Task: estimate the DFT-r2SCAN result for orthorhombic Mg3 Pt5 in Cmmm.
Answer: volume 15.3 Å³/atom

Task: estimate the DFT-r2SCAN result for monoclinic Ir3 Rh7 in C2/m.
Answer: shear modulus 185 GPa and Young's modulus 464 GPa

Q: What does rev-vdW-DF2 give for hexagonal H1 I2 Tm1 in P6$_3$/mmc?
A: The density is 6.90 g/cm³ and the energy above competing phases is -53 meV/atom.

Task: estimate the r2SCAN+rVV10 result for tetragonal Pb4 Pd1 Rh1 in I422.
Answer: volume 22.4 Å³/atom

Q: What does DFT-r2SCAN give for a neutral vacancy on the Ti sublattice in cubic Rh1 Tc1 Ti2 in Fm$\bar{3}$m (Ti-rich)?
A: The defect formation energy is 3.61 eV.

Task: estimate the DFT-r2SCAN result for rhombohedral Eu1 O2 Sr1 in R$\bar{3}$m.
Answer: elongation of the equilibrium shape 1, flatness of the equilibrium shape 1, share of the equilibrium shape on its main form of face 98 %, mean surface energy of the equilibrium shape 0.595 J/m², formation energy of a 5 nm particle -2.891 eV per atom and sphericity of the equilibrium shape 0.81

Task: estimate the DFT-r2SCAN result for a (111) slab of purple plague (AuAl$_2$).
Answer: work function 4.51 eV

Q: What does the study of a defect (r2SCAN+rVV10, against HSE06's band edges) give for a Si interstitial defect in rhombohedral Mg4 S1 Se3 in R3m?
A: The defect's formation energy in mid-gap, under the growth that favours it is 3.74 eV and the interstitial's formation energy in mid-gap, from its element is 3.74 eV.

Q: What does DFT-r2SCAN give for hexagonal B2 Ir3 Sr1 in P6/mmm?
A: The density is 13.86 g/cm³, the energy above competing phases is 34 meV/atom, the cohesive energy is 6.50 eV/atom and the states at Fermi level is 0.16 per eV per atom.

Q: What does DFT-r2SCAN give for the rhombohedral C3 Ga2 Hf5 (0001) surface in R$\bar{3}$m?
A: The adsorption energy of H by r2SCAN is -1.56 eV, the adsorption energy of N by r2SCAN is -3.13 eV and the adsorption energy of H less that of N by r2SCAN is 1.57 eV.

Task: estimate the DFT-HSE06 result for MgBe2S3 in Cc.
Answer: energy of formation -1.26 eV/atom

Task: estimate the r2SCAN+rVV10 result for Cu2CdSnTe3S in Cm.
Answer: net moment 0.00 μB/atom